Calculated properties

stannite Cu2HgGeS4, under uniaxial strain of -2% in the [100] direction by r²SCAN+D3(BJ)+SOC → E_strain 1.211 meV per atom, uniaxial stress σ (positive in tension) -0.974 GPa